When MgSe2Zn in R3m is calculated with r2SCAN+rVV10, the electron band mass is 0.17 m0.

We ran r2SCAN on Au2BaGeIn in P4/nmm and found that its electric field gradient Vzz at Ba is 3.62 ×10²¹ V/m², its quadrupole asymmetry parameter for barium is 0.00, its Ba quadrupolar coupling magnitude is 20.6 MHz, its highest-frequency Ba NQR line is 10.3 MHz, its electric field gradient Vzz at In is -2.59 ×10²¹ V/m² and its quadrupole asymmetry parameter for indium is 0.00.